Au2Ti (I4/mmm), niobium substituting for titanium (NbTi), 1 in 9 | DFT (PBEsol) | density of states N(E) averaged over approximately E_F ± 0.4 eV: 0.710 states/eV per atom | spin polarisation in the vicinity of the Fermi level: 13.59 % | net μ_spin per cell: 1.873 μ_B | max. atomic spin moment m_s: 0.305 μ_B